Compound & Symmetry & Case & Theory & Result \\
\hline
Ba$_2$CoCu$_2$O$_7$Y & Ima2 & wavelength: 633, thickness: 10 & r²SCAN & mean absorption cross section per unit volume of a small sphere in water at wavelengths from 400 to 700 nm 11.0 μm² per μm³; mean absorption cross section per unit volume of a small sphere in water at wavelengths from 700 to 1350 nm 7.1 μm² per μm³; imaginary part of the interband dielectric function averaged over 800–2500 nm 4.3 \\
BiNPr$_2$ & P4/nmm & - & r²SCAN & mean absorption cross section per unit volume of a small sphere in water at wavelengths from 400 to 700 nm 10.6 μm² per μm³ \\